Within rVV10, C18H10O4 in P-1, #2 (remark: doubtful) is found to have a hole mass (harmonic mean over directions) of 0.919 m_e.
Within r²SCAN+D3(BJ), SnZrBr6 in C2/m, #12 (remark: doubtful) is found to have a hole mass (harmonic mean over directions) of 0.438 m_e.
Sr4SbPBr2 in P21/m was studied in PBEsol, where its hole mass (harmonic mean over directions) equals 0.503 m_e.
Within PBEsol, Ca3P2 in P63/mmc is found to have a hole mass (harmonic mean over directions) of 1.436 m_e and a median energy of the optical transitions of 3.863 eV.
Within TASK, ordered BeS0.5Se0.5 in I-42d, #122 (-3% biaxial strain in the (100) plane) is found to have a hole mass (harmonic mean over directions) of 0.478 m_e.
LuSb2O4Cl in P4/mmm, #123 was studied in r2SCAN, where its hole mass (harmonic mean over directions) equals 0.809 m_e, its shear modulus (Hill average) equals 48.65 GPa, its Young's modulus (Hill average) equals 123.2 GPa, its elastic constant C11 equals 203.9 GPa and its elastic constant C12 equals 114.2 GPa.
PbZrO3 in Amm2, #38 (-0.75% uniaxial strain along [001]) was studied in r2SCAN, where its hole mass (harmonic mean over directions) equals 0.608 m_e, its energy relative to the unstrained cell equals 0.371 meV/atom and its uniaxial stress, positive in tension equals -1.081 GPa.
GdCdAsO in P4/nmm, #129 was studied in v2-sregTM, where its hole mass (harmonic mean over directions) equals 0.310 m_e and its largest spin moment on one atom equals 6.782 μB.